| compound | case | method | remark | leading-edge position of the O K-edge XAS at σ<sub>abs</sub> = 0.25 Mb [eV] | O K-edge XAS centroid (528–548 eV) [eV] | O K-edge NEXAFS peak position (1st of 3) [eV] | E<sub>peak</sub> (O K-edge XAS, 2nd of 3 peaks) [eV] | O K-edge XANES peak position (peak 3 of 3) [eV] |
|---|---|---|---|---|---|---|---|---|
| amorphous InGaZnO4 | O atom (neighbours Zn at 1.93 Å (which has 5 O), Zn at 1.99 Å (4 O), In at 2.09 Å (6 O), Zn at 2.33 Å (5 O)), defect-free, quenched sample 5, 1 eV broadening, energy scale calibrated to ZnO's measured peak | r2SCAN with half a core hole | such values missed their lab check; a learned potential made the glass | 531.66 | 538.66 | 534.7 | 536.3 | 541.0 |